At the HISS level, a V_O–H complex near the o-HfO$_{2}$(100)/a-SiO$_{2}$ interface (0.3 Å into the orthorhombic HfO2 from interface 1) (remark: one site in one model; shallow levels aren't counted; the passivant doesn't stay bonded at the defect; includes a wider rearrangement of the stack; its depth differs with its charge) shows a stable charge q for E$_{F}$ at the VBM of orthorhombic HfO$_{2}$ of 3 e and a stable charge state with the Fermi level at the CBM of orthorhombic HfO$_{2}$ of -1 e.